Calculated properties

PBEsol+SOC run on BaIr2B2(101) surface (I4/mmm, no. 139), 3.7 Å film finished: work function Φ = 4.37 eV
r²SCAN run on MnFe3 (P63/mmc), (0001) surface, 9.7 Å film finished: work function Φ = 4.68 eV
BEEF-vdW run on Rh5Al(100) surface (Cmmm, no. 65), 11.3 Å film finished: work function Φ = 5.12 eV
HSE06 run on V3WAl2C2 (P3m1), (11-20) surface, 4.4 Å film finished: work function Φ = 3.99 eV